Calculated properties

| Formula | Symmetry | Method | Result |
|---|---|---|---|
| SnCoHf | P-62m, hexagonal | r2SCAN | charge-current spin polarization P_j (majority spin positive) 0.0 %; lowest intraband plasma frequency over all polarization directions 0.83 eV; intraband plasma frequency maximised over crystal directions 3.42 eV; product of bulk resistivity and electron mean free path 43.0 10⁻¹⁶ Ω m²; ρ × λ (best axis) 16.1 10⁻¹⁶ Ω m²; ρ_0λ along the worst transport axis 256.3 10⁻¹⁶ Ω m² |
| full-Heusler GaNbRu2 | - | r2SCAN | charge-current spin polarization P_j (majority spin positive) 0.0 %; lowest intraband plasma frequency over all polarization directions 1.22 eV; intraband plasma frequency maximised over crystal directions 1.22 eV; product of bulk resistivity and electron mean free path 147.3 10⁻¹⁶ Ω m²; ρ × λ (best axis) 147.3 10⁻¹⁶ Ω m²; ρ_0λ along the worst transport axis 147.3 10⁻¹⁶ Ω m² |
| Ni15Co5Ti3P6 | R3m, rhombohedral | r2SCAN | charge-current spin polarization P_j (majority spin positive) -3 %; lowest intraband plasma frequency over all polarization directions 1.16 eV; intraband plasma frequency maximised over crystal directions 1.30 eV; product of bulk resistivity and electron mean free path 42.5 10⁻¹⁶ Ω m²; ρ × λ (best axis) 39.8 10⁻¹⁶ Ω m²; ρ_0λ along the worst transport axis 49.3 10⁻¹⁶ Ω m² |
| Sn2Na5 | R-3m, rhombohedral | r2SCAN | charge-current spin polarization P_j (majority spin positive) 0.0 %; lowest intraband plasma frequency over all polarization directions 2.38 eV; intraband plasma frequency maximised over crystal directions 3.09 eV; product of bulk resistivity and electron mean free path 35.5 10⁻¹⁶ Ω m²; ρ × λ (best axis) 31.1 10⁻¹⁶ Ω m²; ρ_0λ along the worst transport axis 49.1 10⁻¹⁶ Ω m² |
| In5CaN2 | R-3m, rhombohedral | r²SCAN+rVV10 | charge-current spin polarization P_j (majority spin positive) 0.0 %; rms electron velocity at the Fermi level 9.79 10⁵ m/s; lowest intraband plasma frequency over all polarization directions 1.20 eV; product of bulk resistivity and electron mean free path 29.7 10⁻¹⁶ Ω m²; ρ × λ (best axis) 20.7 10⁻¹⁶ Ω m²; ρ_0λ along the worst transport axis 236.6 10⁻¹⁶ Ω m² |
| Pt3La4 | I-43d, cubic | PBEsol | charge-current spin polarization P_j (majority spin positive) 0.0 % |
| Ga3Co | P4_2/mnm, tetragonal | r2SCAN | charge-current spin polarization P_j (majority spin positive) 0.0 %; lowest intraband plasma frequency over all polarization directions 2.50 eV; intraband plasma frequency maximised over crystal directions 2.60 eV; product of bulk resistivity and electron mean free path 34.4 10⁻¹⁶ Ω m²; ρ × λ (best axis) 31.2 10⁻¹⁶ Ω m²; ρ_0λ along the worst transport axis 36.3 10⁻¹⁶ Ω m² |
| In2ZrSc3N2 | P3m1, trigonal | r2SCAN | charge-current spin polarization P_j (majority spin positive) 0.0 %; lowest intraband plasma frequency over all polarization directions 1.23 eV; intraband plasma frequency maximised over crystal directions 4.64 eV; product of bulk resistivity and electron mean free path 16.6 10⁻¹⁶ Ω m²; ρ × λ (best axis) 11.5 10⁻¹⁶ Ω m²; ρ_0λ along the worst transport axis 129.0 10⁻¹⁶ Ω m² |
| Ti2CSb2 | R-3m, rhombohedral | r²SCAN+rVV10 | charge-current spin polarization P_j (majority spin positive) 0.0 %; rms electron velocity at the Fermi level 6.35 10⁵ m/s; lowest intraband plasma frequency over all polarization directions 1.31 eV; product of bulk resistivity and electron mean free path 11.7 10⁻¹⁶ Ω m²; ρ × λ (best axis) 8.1 10⁻¹⁶ Ω m²; ρ_0λ along the worst transport axis 89.6 10⁻¹⁶ Ω m² |
| Zn4Pd3 | Immm, orthorhombic | r²SCAN+rVV10 | charge-current spin polarization P_j (majority spin positive) 0.0 %; rms electron velocity at the Fermi level 10.13 10⁵ m/s; lowest intraband plasma frequency over all polarization directions 5.68 eV; product of bulk resistivity and electron mean free path 11.3 10⁻¹⁶ Ω m²; ρ × λ (best axis) 8.4 10⁻¹⁶ Ω m²; ρ_0λ along the worst transport axis 16.9 10⁻¹⁶ Ω m² |
| Tc4CaP2 | Cmmm, orthorhombic | r2SCAN | charge-current spin polarization P_j (majority spin positive) 0.0 % |
| IrLaSi2 | Cmcm, orthorhombic | r2SCAN | charge-current spin polarization P_j (majority spin positive) 0.0 % |
| Tc2Ti3H2 | I4/mmm, tetragonal | r2SCAN | charge-current spin polarization P_j (majority spin positive) 0.0 % |
| Ga2Ca2I | P6_3/mmc, hexagonal | r2SCAN | charge-current spin polarization P_j (majority spin positive) 0.0 %; plasma frequency spread Δω_p (max − min) 1.92 eV |
| MnWP2 | P6_3/mmc, hexagonal | r2SCAN | charge-current spin polarization P_j (majority spin positive) 0.0 %; lowest intraband plasma frequency over all polarization directions 2.82 eV; intraband plasma frequency maximised over crystal directions 3.09 eV; product of bulk resistivity and electron mean free path 19.5 10⁻¹⁶ Ω m²; ρ × λ (best axis) 17.3 10⁻¹⁶ Ω m²; ρ_0λ along the worst transport axis 26.2 10⁻¹⁶ Ω m² |
| Cd6Cs2As5 | I4/mmm, tetragonal | r2SCAN | charge-current spin polarization P_j (majority spin positive) 0.0 %; lowest intraband plasma frequency over all polarization directions 0.38 eV; intraband plasma frequency maximised over crystal directions 1.96 eV; product of bulk resistivity and electron mean free path 60.7 10⁻¹⁶ Ω m²; ρ × λ (best axis) 41.6 10⁻¹⁶ Ω m²; ρ_0λ along the worst transport axis 745.2 10⁻¹⁶ Ω m² |